Calculated properties

SrPd4B (Pnma) / DFT (r2SCAN) / shear modulus: 43.6 GPa / Young modulus: 116 GPa / ν: 0.33 / ρ: 8.69 g/cc / bulk modulus (K): 116 GPa / elastic anisotropy index Aᵁ: 0.36
Ir9In5B4 (P-62m) / DFT (r2SCAN) / shear modulus: 86.4 GPa / Young modulus: 226 GPa / ν: 0.31 / ρ: 13.9 g/cc / bulk modulus (K): 196 GPa / elastic anisotropy index Aᵁ: 0.31
trigonal TlSb3F18 (P-3, No. 147) / r2SCAN+rVV10 / shear modulus: 10.6 GPa / Young modulus: 27.4 GPa / ν: 0.29 / ρ: 4.78 g/cc / bulk modulus (K): 21.3 GPa / elastic anisotropy index Aᵁ: 0.80
tetragonal MgAg4Au4 (I4/mmm, No. 139) / DFT (r2SCAN) / shear modulus: 28.3 GPa / Young modulus: 78.7 GPa / ν: 0.39 / ρ: 13.2 g/cc / bulk modulus (K): 117 GPa / elastic anisotropy index Aᵁ: 0.95